{"compound": "HfZrCo2Zn", "space_group": "Imm2", "method": "PET-OMat-S (machine-learned potential)", "energy of mixing from Hf2Co2Zn and Zr2Co2Zn in the Immm structure [meV/atom]": 1.272}